Computed values

According to r²SCAN, a Ga atom (bonded to 5 O at 1.89 to 1.96 Å) in amorphous In-Ga-Zn-O (In:Ga:Zn = 2:1:1) (defect-free, quenched sample 2) (remark: such values missed their lab check; a learned potential made the glass) has a C_Q (e²qQ/h) of ⁷¹Ga of 12.8 MHz and an EFG asymmetry parameter η of 0.50.
At the RPBE-D3//r2SCAN+rVV10 level, C₂H₄/hydroxylated anatase TiO₂(001), terminal OH density 4.7 nm⁻² (coverage 0.78 per nm², intact) (remark: not checked against measurements; the real surface's reconstruction is left out) shows a binding energy to the surface (negative if bound) of -0.41 eV.
According to HSE06, Pca2_1 Hf₀.₅Zr₀.₅O₂:(Al,Sc) with 6.25% Al and 6.25% Sc on the cation sublattice and 3.12% charge-compensating V_O on the O sublattice (stress-free, one quasi-random Hf14Zr14Al2Sc2O62 cell, single domain, axis 1 the long one and 3 along the polarization as counted from fluorite) (remark: not checked against measurements; a more distorted form of the stress-free polar phase is lower) has an e33 of -1.69 C/m2, an e31 of -1.02 C/m2, an e32 of -2.26 C/m2, an e15 of -0.05 C/m2 and an e24 of 1.17 C/m2.
At the r2SCAN-D4//ωB97X-D3(BJ) level, the gas-phase ion-pair formation e⁻ + SnMe(OMe)3 → SnMe(OMe)2⁻ + OCH3⁺ (rearranged) + e⁻ (remark: not checked against measurements) shows a thermodynamic threshold (T = 0 K) of 8.10 eV.
At the LAK on r2SCAN geometries level, a Ga atom (bonded to 6 O; 2.77 Å from the defect) at interstitial H (charge +1; as a hydroxyl; nearest metals Ga at 2.4 Å, In at 2.7 Å, Ga at 2.8 Å, In at 2.9 Å and In at 3.1 Å) in amorphous indium-gallium oxide (1:1 In:Ga) (remark: such values missed their lab check; a learned potential made the glass; includes a lasting rearrangement of the glass) shows a C_Q (e²qQ/h) of ⁷¹Ga of -25.3 MHz.
According to r2SCAN-D4/SMD//B3LYP-D4 with no outer waters, the aqueous conversion of [Cu(OH)3(H2O)] (square planar, singlet) to [CuO(OH)(H2O)3] (square pyramidal, triplet) (balanced by liquid water) (remark: not checked against measurements) has a Gibbs energy change under standard-state conditions at 25 °C of 91.0 kJ mol⁻¹.
At the RPBE//rev-vdW-DF2 level, the reaction Zn(dmap)* → Zn* + dmap* on Ni(111) (dmap: 1-dimethylamino-2-propoxide) shows an activation barrier relative to the adsorbed reactant of 0.61 eV.
According to transition-state theory on r2SCAN+rVV10, the reaction SiH2Cl2(g) → SiH2Cl* + Cl* (dissociative adsorption; SiH2Cl goes to the C atom and Cl to the Si atom) at the two atoms of one dimer (bare Si and bare C) on H-terminated Si(001)-(2×1) except at the reaction site (2.36 nm² cell) (remark: this method missed its lab check on barriers) has a lg(k/s⁻¹), adsorbed state → TS, at 800 °C of 11.6 and a lg(k/s⁻¹), adsorbed state → TS, at 1000 °C of 11.7.
At the scalar-relativistic Hartree-Fock level, an isolated Ru⁰–La⁰ atom pair (lowest electronic state found, relative to the separate atoms) (remark: not checked against measurements) shows a V(r = 0.8 Å) of 672.8 eV, a V(r = 0.9 Å) of 425.5 eV, a V(r = 1 Å) of 265.7 eV, a V(r = 1.1 Å) of 164.0 eV, a V(r = 1.2 Å) of 100.7 eV and a V(r = 1.3 Å) of 61.48 eV.
According to rev-vdW-DF2, the reaction MoO2Br* → MoO2* + Br* on Mo(110) (remark: an earlier saddle may be higher) has a d(Mo–Br) at the transition state for the bond being cleaved of 3.32 Å, a TS imaginary mode frequency with a frozen slab (absolute value) of 39 cm-1, a net Bader charge of the adsorbate at the transition state of -1.79 e and a ΔE_ZPE‡ for the forward reaction of 0.00 eV.
According to rev-vdW-DF2, the loss of the CH₃CH(CH₂)CH₃ ligand from Al(CH₃CH(CH₂)CH₃)F₂* to form AlF₂* and CH₃CH(CH₂)CH₃* on the Al-terminated (110) surface of Al₃Ta (remark: an earlier saddle may be higher) has a d(Al–C) at the transition state for the bond being cleaved of 2.95 Å, a TS imaginary mode frequency with a frozen slab (absolute value) of 43 cm-1, a net Bader charge of the adsorbate at the transition state of -1.18 e and a ΔE_ZPE‡ for the forward reaction of -0.01 eV.
At the r²SCAN level, Tiᵢ diffusion in β-Ga₂O₃ (space group #12) (path: the lowest for long-range travel along one line, charge +4) (remark: a rival form or path lies close; not checked against measurements) shows a diffusion barrier at -1.5% volume change under isotropic (hydrostatic) strain of 0.855 eV, a diffusion barrier at +1.5% volume change under isotropic (hydrostatic) strain of 0.777 eV, a diffusion barrier at -2% equibiaxial strain in the (001) plane of 1.288 eV, a diffusion barrier at +2% equibiaxial strain in the (001) plane of 0.402 eV, a hopping barrier at ε = -1% under uniaxial stress σ ∥ [100] of 0.762 eV and a hopping barrier at ε = +1% under uniaxial stress σ ∥ [100] of 0.870 eV.
At the ωB97X-D3(BJ) level, the addition channel of the gas-phase WOCl₄ + HCl reaction leading to W(OH)Cl₅ shows a singlet TS entropy relative to isolated reactants (T = 298 K, p = 1 bar) of -142.8 J/(mol K) and a change in zero-point energy on going from the free reactants to the singlet transition state of -0.6 kJ mol⁻¹.
According to r2SCAN ΔSCF on r2SCAN+rVV10 geometries, an O atom (bonded to C and Hf; accepting an H bond from N; one of 4 alike) of intact adsorbed Hf(OMe)4 on (0001) surface of β-Si₃N₄ with NH₂ and NH coverages of 6.0 and 6.0 nm⁻² (coverage 0.67 per nm²) (remark: its lab check passed, but had no case like this) has an O 1s core-level binding energy (CLBE, from the surface's pre-adsorption vacuum level, aligned to one measured peak) of 535.24 eV.
At the PBEsol on r2SCAN geometries level, one impact of a neutral 4 eV Xe atom on bare Pt(111) (incident at 45° from the normal, on a line that passes 0.70 Å from Pt at the top and 1.57 Å from Pt at the top, slab at 0 K, at the moment of the greatest force on the projectile) (remark: not checked against measurements; one trajectory, not a mean) shows a potential energy U, with U = 0 for the slab at rest and the projectile infinitely far away of 1.31 eV.
According to ωB97M-V//ωB97X-D3(BJ), the gas-phase dissociative ionization e⁻ + Si(SiMe3)Cl3 → Si(SiMe3)Cl2⁺ + Cl + 2 e⁻ (remark: not checked against measurements) has a thermodynamic threshold (T = 0 K) of 11.29 eV.
At the PBE0-D3(BJ)//ωB97X-D3(BJ) level, O atom loss from gaseous IrOBr₂ to form IrBr₂ (remark: not checked against measurements) shows a D_0 of 4.27 eV.
At the ωB97X-D3(BJ) level, the activated complex through which NH₃ oxidatively adds to Ru(CH₂CHCHCH₂)(CO)₂ in the gas phase to yield RuH(CH₂CHCHCH₂)(NH₂)(CO)₂ (singlet path) shows an unsigned imaginary frequency ν_i of 966 cm-1 and a net Hirshfeld charge on the first reactant moiety of 0.17 e.
At the HSE06 level, a Si atom (bonded to 3 O at 1.62 to 1.66 Å and 1 Si at 2.50 Å; 1.5 Å from the defect's centre; 2.6 Å into the amorphous SiO2 from the interface) at an O vacancy (charge 0; 3.0 Å into the amorphous SiO2 from the interface) in a stack of amorphous SiO₂ film on amorphous InGaZnO₄ (remark: one small model of the interface) shows a Si IAO charge (ground state) of 1.36 e.
According to RPBE//rev-vdW-DF2, the reaction Mo((CH3)3CN)* → Mo* + (CH3)3CN* on Si-terminated tetragonal MoSi2(112) (remark: a much lower path may exist) has an activation barrier relative to the adsorbed reactant of 1.94 eV.
At the harmonic transition-state theory on r2SCAN+rVV10//rev-vdW-DF2 level, the reaction TaH(Cp)* → Ta(Cp)* + H* on N-terminated ε-TaN(10-11) (remark: the same calculation in rev-vdW-DF2 missed its lab check on barriers) shows a log10 k_fwd (s⁻¹) at 200 °C of 7.5, a log10 k_fwd (s⁻¹) at 300 °C of 8.5, a log10 k_fwd (s⁻¹) at 400 °C of 9.2 and a log10 k_b (s⁻¹ per site, unit coverages) at 300 °C of 7.8.
At the ωB97M-V/SMD//B3LYP-D4 with no outer waters level, the NH₂OH molecule in water (singlet, protonated at O on N; ligand, in any protonation state: hydroxylamine) shows a highest occupied orbital eigenvalue ε_H of -10.035 eV, an orbital energy of the possibly diffuse LUMO of 1.509 eV, a solvation energy from a continuum solvent model of -21.9 kJ mol⁻¹ and a dipole magnitude of 0.78 D.
At the DD-r2SCAN level, Ge on Ga's site next to interstitial H in wurtzite GaN (space group P63mc) (net spin 1 μB at charge +1 and 0 μB at charge 0, in a metastable form at charge 0) (remark: one charge is never the lowest (negative U); the pair isn't bound at some charges; such values missed their lab check) shows a lattice relaxation energy in charge state +1, starting from the relaxed structure of charge state 0 of 0.86 eV, a Huang-Rhys parameter for charge state +1, from the relaxed geometry of charge state 0 of 22, an effective vibrational energy ħΩ of the charge +1 state along the +1/0 configuration coordinate of 35 meV, a lattice relaxation energy in charge state 0, starting from the relaxed structure of charge state +1 of 0.85 eV, a Huang-Rhys parameter for charge state 0, from the relaxed geometry of charge state +1 of 21 and an effective vibrational energy ħΩ of the charge 0 state along the +1/0 configuration coordinate of 36 meV.
According to r2SCAN+rVV10, polar orthorhombic (Pca21) ZrO2 with Sc on 6.25% of the cation sites and compensating vacancies on 1.56% of the O sites ((111) film at -3% biaxial strain, one quasi-random Zr30Sc2O63 cell, lowest unconstrained path found for polarization reversal in 32 formula units) (remark: not checked against measurements; the path passes a structure below both polar states) has a polarization switching barrier of 7.2 meV per formula unit.